{"compound": "CaMgPtGa", "space_group": "C2/m", "method": "DFT-r2SCAN", "absorption cross section per particle volume (C_abs/V) for a small sphere immersed in water, 400 to 700 nm [μm²/μm³]": 25, "absorption cross section per particle volume (C_abs/V) for a small sphere immersed in water, 700 to 1350 nm [μm²/μm³]": 5.2}